Calculated properties

monoclinic Fe<sub>4</sub>CoNiB<sub>4</sub> (space group C2/m) by r2SCAN → energy of formation -0.18 eV/atom
monoclinic MgTl<sub>2</sub>Cl<sub>4</sub> (space group C2/m) by PBEsol → mean electronic relative permittivity 4.108, long-wavelength refractive index (mean over directions) 2.027